Crystal, Space group, System, Method, Remark, Static relative permittivity
cesium metaniobate (CsNbO3), P4mm, -, r2SCAN, -, 32
LaBN2, R-3m, -, PBEsol, -, 15
AlGa3SiO8, Cm, -, PBEsol, -, 10
Cs2RbIrH6, Fm-3m, -, PBEsol, -, 9
CdIn2GeO6, R-3, -, PBEsol, doubtful, 15
CsRbAl2S4, C2, -2% [010] uniaxial strain, PBEsol, -, 8
CdZn5S4Se2, P3m1, "[0001], [11-20] shear strain component = +4.5%", r2SCAN, -, 9
BaTiN2, I-42d, under an applied pressure of 20 GPa, PBEsol, -, 17